SiCl4 precursor or reactant on a fluorinated hexagonal wurtzite ZnO(10-10) surface with 11.9 fluorine atoms per nm², coverage 0.75 per nm², intact by ωB97M-V//r2SCAN+rVV10 (remark: not checked against measurements; the surface is metastable, as it has a lower form; at best metastable, as a reacted form is lower in r2SCAN+rVV10) → adsorption energy (negative if bound) -0.53 eV
Cu (Fm-3m), cleavage through a sheet of Sn on Cu sites in the (100) plane, 3.92 Sn per nm² or 1 per 4 primitive cells of the plane, neutral cell, cut between atomic planes 1.79 Å apart by r2SCAN+rVV10 on r2SCAN geometries (remark: not checked against measurements) → change in the rigid work of separation per Sn atom (from the pure crystal's) -1.16 eV, peak traction (in rigid separation, estimated at r2SCAN's peak opening) 20.9 GPa, relative change in the peak traction (from the pure crystal's, estimated at r2SCAN's peak opening) -17.3 %
the gas-phase dissociative electron attachment e⁻ + TiEtCl2 → TiEtCl⁻ (rearranged) + Cl by PBE0-D3(BJ)//ωB97X-D3(BJ) (remark: not checked against measurements; a ground state's spin is unsure) → thermochemical threshold energy at 0 K 4.07 eV
calcium–krypton neutral-atom pair in isolation, lowest electronic state found, spin-unrestricted by scalar-relativistic Hartree-Fock (remark: unlike r2SCAN's) → net number of unpaired spins (0.4 Å apart) 2, net number of unpaired spins (0.9 Å apart) 4
a shorted capacitor of tetragonal (P4mm) PbTiO3 (001) between Ir(001) electrodes, 17 cation planes thick, ending in TiO2, fcc Ir strained to fit the film, abrupt single-domain model, planes counted from the interface that the polarization points away from by r2SCAN+rVV10 (remark: not checked against measurements) → out-of-plane polar cation-anion offset in cation plane 7 0.28 Å, out-of-plane polar cation-anion offset in cation plane 8 0.37 Å, out-of-plane polar cation-anion offset in cation plane 9 0.28 Å, out-of-plane polar cation-anion offset in cation plane 10 0.37 Å, out-of-plane polar cation-anion offset in cation plane 11 0.28 Å, out-of-plane polar cation-anion offset in cation plane 12 0.37 Å
clean TiN(100) surface, ordered monolayer of the thiol C11H24OS (R-SH → RS* + ½ H2, R = 11-hydroxyundecyl), 3.74 molecules per nm², 1 per cell by optB88-vdW on rev-vdW-DF2 geometries (remark: not checked against measurements) → reaction energy per molecule (from the uncoated surface and the gas, negative if favourable) -2.56 eV
H-covered AlN(0001), reaction Mg(C5H5)2(g) + H* → MgC5H5* + C5H6(g) (exchange with a surface group; the molecule's C atom bonds to the surface group's H atom, and the rest of the molecule stays on the surface) at a surface Al atom, H on three top atoms in four, 1.00 nm² cell by HSE06-D3(BJ)//r2SCAN+rVV10 (remark: not checked against measurements; other bonds change too) → overall barrier (largest rise from any state to a later one, desorption included) 3.94 eV
bare amorphous HfO2, reaction HfCl4 → HfCl3* + Cl*, 1.19 nm² cell, gas at 10 Pa by transition-state theory on r2SCAN+rVV10 (remark: this method missed its lab check on sticking probabilities; an unconfirmed saddle; one patch of a glass that a learned potential made; other bonds change too; the adsorbed molecule has a nearly broken bond; with estimated vibrations) → Arrhenius activation energy of the reaction from the adsorbed state (250 °C) 0.08 eV, log10 of the prefactor of the reaction from the adsorbed state in s⁻¹ (250 °C) 13.2, log10 of the rate constant of the reaction from the adsorbed state in s⁻¹ (250 °C) 12.5, log10 of the forward rate per site in s⁻¹, ignoring the reverse reaction (250 °C) 4.1
Ru (P63/mmc, hexagonal), Ru-site Co at the energy barrier top for 1/3[-12-10] shear on (10-10) by PBEsol on r2SCAN geometries (remark: not checked against measurements; this method finds another magnetic state) → segregation energy (on the site nearest the fault plane, negative if bound) 0.092 eV, segregation energy (on the lowest site near the fault, negative if bound) -0.132 eV
product complex of the gas-phase reaction Si(CH3)2(N(CH3)2)2 + Si(NH2)4 → Si(CH3)2(NH2)(N(CH3)2) + Si(NH2)3(N(CH3)2), singlet; second reactant: a molecular model of an amino group; surface modeled: silicon nitride by ωB97X-D3(BJ) → Si-N distance (longer bond that the reaction forms) 1.73 Å, Si-N Mayer bond order (longer bond that the reaction forms) 1.02
In–As oxidation by H2O2(aq) in InAs modeled as the InCl2(H2O)-AsH2 cluster, 3 further explicit waters, etchant at 1 mol/L, multistep oxidation by PBE0-D3(BJ)/SMD//B3LYP-D4 (remark: this method missed its lab check; no saddle was found, so a constrained structure stands in for it; includes the metal's uptake of water; the metal may hold too few waters) → Gibbs energy of the second transition state relative to the separated reactants (In-As breaks, 25 °C) -233.5 kJ/mol
Si(100)-(2×1), with one Cl on each dimer atom, etch step (*O)(*Si)(*SiCl)SiCl + HCl(g) → (*O)(*SiCl)SiCl2 + *SiH (HCl breaking the Si-Si back bond; O inserted in one of its back bonds), 1.18 nm² cell by r2SCAN+rVV10 → Si-Cl distance at the transition state (a bond that the reaction forms) 2.38 Å, Si-H distance at the transition state (a bond that the reaction forms) 2.01 Å, Cl-H distance at the transition state (a bond that the reaction breaks) 1.40 Å, Si-Si distance at the transition state (a bond that the reaction breaks) 2.77 Å, lower bound on the transition state's imaginary frequency 601 cm-1
MoCl5* + Al* → MoCl4* + AlCl* on Mo(321) by optB88-vdW//rev-vdW-DF2 (remark: this method puts whole depositions too far uphill) → reaction energy (each species adsorbed separately) -0.76 eV
amorphous mixed oxide of indium, gallium and zinc in the atomic proportions 3:1:1, Zn atom (bonded to 5 O; 3.69 Å from the defect) at an O vacancy (charge 0; the missing O was bonded to 2 In and 1 Zn; nearest metals In at 1.7 Å, Zn at 1.8 Å, In at 1.9 Å, In at 3.3 Å and Zn at 3.3 Å) by r2SCAN (remark: not checked against measurements; a learned potential made the glass; it may ionize in a larger cell; includes a lasting rearrangement of the glass; with the core hole its sign may differ) → initial-state Zn 1s binding-energy shift (relative to its element's mean in the defect-free film) -0.23 eV, initial-state Zn 1s binding-energy shift (relative to the same atom without the defect) -0.10 eV
Al(Me-amd)(CH3)/IrAl(110) (Al/Ir termination), Me-amd: N,N'-dimethylacetamidinate by r2SCAN+rVV10//rev-vdW-DF2 (remark: the same calculation in rev-vdW-DF2 missed its lab check) → formation energy (against Al(s), CH4(g), NH3(g) and H2(g)) 2.21 eV
oxygen vacancy, amorphous InGaZnO4, 270 K/ps cooling, 168-atom sample no. 6, Fermi level at the conduction band minimum, against ½O2 by HSE06 (remark: a learned potential made the glass; not checked against measurements) → lowest formation energy plus long-range migration barrier (charge +2) 3.24 eV
NiAl(110) with 1.1 Cl per nm² on the terrace, etch step *Ni + *Cl → NiCl(g) (the Ni is an adatom, and takes Cl from the terrace), 0.92 nm² cell by rev-vdW-DF2//r2SCAN+rVV10 (remark: not checked against measurements; the open-shell product is less sure) → desorption energy of the gaseous product 3.64 eV
gaseous GaEt3, name: triethylgallium (TEGa) by ωB97X-D3(BJ) → Hirshfeld charge on the Ga atom 0.50 e, Hirshfeld charge on each ethyl ligand -0.17 e
the gas-phase reaction InCl2(NHEt) → InCl2 + NHEt by PBE0-D3(BJ) → In-N distance to the leaving ligand in the reactant 1.999 Å, total Wiberg-Mayer bond order to the leaving ligand 0.95, relaxed force constant of the bond that breaks 253 N/m, Bader charge on the leaving ligand in the reactant -0.44 e, electronic dissociation energy to unrelaxed fragments 265 kJ/mol
amorphous mixed oxide of indium, gallium and zinc in the atomic proportions 1:1:2, O atom (bonded to 1 In and 3 Ga at 1.82 to 2.50 Å), defect-free, quenched sample 4 by r2SCAN with semicore states (remark: such values missed their lab check; a learned potential made the glass) → quadrupole coupling C_Q of ¹⁷O -3.36 MHz
bcc Mo(110) / P63/mmc Al3Ir(11-20) junction, listed from the bottom up, matched at 9:1 surface cells, strained by up to 2.8%, close-packed rows parallel by RPBE (remark: the same calculation in r2SCAN missed its lab check; an idealized interface) → work of adhesion (between the lower Mo and the upper Al3Ir) 3.53 J/m²
4H-SiC (P63mc, hexagonal), complex formed by antisite C on the Si sublattice and a C interstitial, 4H polytype, charge -1, Cs symmetry by PBEsol at r2SCAN's lattice → bond length C-C (the shortest at the defect) 1.432 Å
adsorbed Al(CH3CH(CH3)O)(C2H5) on γ-TiAl(110) with Al termination by RPBE//rev-vdW-DF2 (remark: the same calculation in rev-vdW-DF2 missed its lab check) → formation energy (against Al(s), CH4(g), H2O(g) and H2(g)) 2.59 eV
adsorbate-free (111) surface of CoSi2 with Si/Co/Si as its top three atomic layers, N atom (bonded to 2 Si and 2 Co of the surface) of reacted NF3 (split into N (on Co and Si) and 3 × F (on Si)), coverage 0.91 per nm² by r2SCAN ΔSCF on r2SCAN+rVV10 geometries (remark: not checked against measurements; other products may be lower) → core-level N 1s binding-energy shift (relative to N bonded to 3 F in gaseous NF3, after adding the adsorbate-free surface's work function) -12.14 eV, initial-state part of the N 1s shift (relative to N bonded to 3 F in gaseous NF3, after adding the adsorbate-free surface's work function) -6.88 eV, final-state (screening) part of the N 1s shift (relative to N bonded to 3 F in gaseous NF3, after adding the adsorbate-free surface's work function) -5.26 eV